Calculated properties

Q: What does r2SCAN+rVV10 give for a Cl atom (bonded to 3 Cu of the surface) of reacted Si(nPr)Cl3 (split into C3H7Cl2Si (on Cu) and Cl (on Cu)) on pristine copper (111) substrate (coverage 1.14 per nm²) (remark: other products may be lower)?
A: The shortest bond length Cl-Cu (to the surface) is 2.35 Å, the longest bond length Cl-Cu (to the surface) is 2.39 Å and the height above the adsorbate-free surface's top heavy atom is 1.9 Å.